{"compound": "Li₃CoF₅", "space_group": "P2₁, #4", "method": "a learned potential, Reuss's bound at 300 K, on a structure that the potential relaxed and DFT didn't", "bulk modulus in the Reuss approximation at 300 K computed with a machine-learned force field [GPa]": 63}